tetragonal ordered PtHg$_{0.2}$Zn$_{0.8}$ (space group P4/m)
functional: r²SCAN
heat of formation: -0.48 eV per atom

monoclinic Tm$_{3}$S$_{4}$ (space group C2/m)
functional: r2SCAN+rVV10
heat of formation: -2.41 eV per atom

orthorhombic AgPd$_{4}$La (space group Cmmm)
functional: r²SCAN
heat of formation: -0.56 eV per atom

rhombohedral WTe$_{2}$ (space group R3m)
functional: HSE06+D3
heat of formation: -0.12 eV per atom
experiment: WTe2 (Pmn21): formation enthalpy -38 kJ/mol (single crystal, 298.15 K, fluorine combustion calorimetry)

rhombohedral KBa$_{2}$CrO$_{8}$P (space group R3m)
functional: HSE06
heat of formation: -2.52 eV per atom

rhombohedral Th$_{4}$C$_{3}$Sb (space group R-3m)
functional: r²SCAN
heat of formation: -0.58 eV per atom

orthorhombic IrC$_{3}$O$_{3}$Cl (space group Pma2)
functional: rev-vdW-DF2
heat of formation: -0.70 eV per atom

tetragonal Al$_{2}$La$_{2}$CaO$_{7}$ (space group I4/mmm)
functional: HSE06
heat of formation: -3.32 eV per atom

rhombohedral As$_{3}$Te$_{2}$ (space group R-3m)
functional: optB86b-vdW
heat of formation: 0.09 eV per atom

Na3Ag2AuS3 (space group Cmcm)
functional: r²SCAN
heat of formation: -0.72 eV per atom

tetragonal In$_{2}$CuLiTe$_{4}$ (space group I-4)
functional: r²SCAN
heat of formation: -0.57 eV per atom

triclinic AlAgSi$_{2}$AsP$_{3}$ (space group P1)
functional: r²SCAN
heat of formation: -0.28 eV per atom